InSeTl in C2/m
functional: TM
remark: doubtful: it includes the strain energy of another functional's geometry
formation energy per atom: -0.27 eV/atom

ZrMoSi2C4 in P3m1, P3m1 order with 30% unlike pairs
functional: PET-MAD-S 1.6 (machine-learned potential)
formation energy per atom: 0.05 eV/atom

BiCd2PSe6 in Cmc2_1
functional: DFT (r2SCAN)
remark: doubtful: it includes the strain energy of another functional's geometry
formation energy per atom: -0.32 eV/atom

Fe4Ga5Rh in P4/mmm
functional: DFT (LDA)
formation energy per atom: -0.29 eV/atom

CdNb5 in Cmmm
functional: PET-MAD-S 1.6 (machine-learned potential)
formation energy per atom: 0.12 eV/atom

Ag7Ge in Fm-3m
functional: DFT-PBEsol
formation energy per atom: 0.03 eV/atom

AgAu7CuSn3 in Imm2
functional: optPBE-vdW
remark: doubtful: it includes the strain energy of another functional's geometry
formation energy per atom: -0.01 eV/atom

Re2Se4TaTe2 in P3m1
functional: r2SCAN+D3(BJ)
formation energy per atom: -0.18 eV/atom

ReW2MoSe8 in Imm2
functional: r2SCAN+D3(BJ)
formation energy per atom: -0.53 eV/atom

Cu2LaMgSb2 in P-3m1
functional: hybrid DFT (HSE06)
remark: doubtful: it includes the strain energy of another functional's geometry
formation energy per atom: -0.62 eV/atom

Fe4Pt3Pd in Pmmm
functional: DFT (r2SCAN)
formation energy per atom: -0.29 eV/atom

TiIrGe in Pnma
functional: DFT (r2SCAN)
formation energy per atom: -0.78 eV/atom

Ag3KS2 in R-3m
functional: DFT (r2SCAN)
formation energy per atom: -0.36 eV/atom

Co2Sn3Y3 in C2/m
functional: DFT-PBEsol
formation energy per atom: -0.57 eV/atom

CoHfSi2Ti in I-4m2
functional: DFT (r2SCAN)
remark: doubtful
formation energy per atom: -0.25 eV/atom

S3Se3SnTiZr in R3
functional: HSE06+D3(BJ)
remark: doubtful: it includes the strain energy of another functional's geometry
formation energy per atom: -1.13 eV/atom

Li3Sn in Fm-3m
functional: DFT (r2SCAN)
formation energy per atom: -0.41 eV/atom

AgCuF3 in Pm-3m
functional: RPA@r2SCAN
formation energy per atom: -1.34 eV/atom

Hf2OsV3 in R-3m
functional: WC
formation energy per atom: -0.36 eV/atom

karrooite (MgO5Ti2)
functional: DFT (r2SCAN)
formation energy per atom: -3.32 eV/atom
experiment: formation enthalpy = -2508.1 kJ/mol (298 K)

NbSe2Te4Zr2 in P3m1
functional: r2SCAN+D3(BJ)
formation energy per atom: -1.03 eV/atom

Al3Au2Hf3Ir in P-62m
functional: SCAN
remark: doubtful: it includes the strain energy of another functional's geometry
formation energy per atom: -1.01 eV/atom

Pb2SSn2Te3 in P4mm
functional: DFT (r2SCAN)
formation energy per atom: -0.37 eV/atom

Hg5Se4Te4Zn3 in Cm, Cm ordered phase, 58% dissimilar pairs
functional: PET-MAD-S 1.6 (machine-learned potential)
formation energy per atom: -0.39 eV/atom